Within r2SCAN meta-GGA, tantalum tungsten carbide (Ta₄WC₄) [P4/nmm] is found to have a G of 202 GPa and a Young modulus of 503 GPa.